clean Al(100) + 0.8 Cl/nm², recoil ejection of Cl from the surface, kick along the outward normal to the Cl atom, which has 2 Cl-Al bonds to the surface and is outermost, 1.27 nm² cell at 0 K by r²SCAN molecular dynamics (remark: this method missed its lab check on differences between elements' cohesive energies; the fragment may still share charge with the slab where its flight was stopped; from the kinematics of one elastic head-on hit from behind, so not a sputtering threshold) → minimum He ion energy needed to transfer the threshold recoil energy 10.6 eV, minimum Ne ion energy needed to transfer the threshold recoil energy 4.19 eV, minimum Ar ion energy needed to transfer the threshold recoil energy 3.89 eV, minimum Kr ion energy needed to transfer the threshold recoil energy 4.64 eV, minimum Xe ion energy needed to transfer the threshold recoil energy 5.79 eV, threshold electron energy for knock-on ejection 59.2 keV